crystal	space group	functional	formation energy [eV/atom]
GdLu2Cd3	Cmcm	r²SCAN	-0.28
SrSm2S2F4	C2/m	PBEsol	-3.29